Calculated properties

## Mg4SiS6 (Cc)
HSE06 with spin-orbit coupling, on the junction's k-mesh results
calculated band gap of the junction's crystal, with spin-orbit coupling: 3.81 eV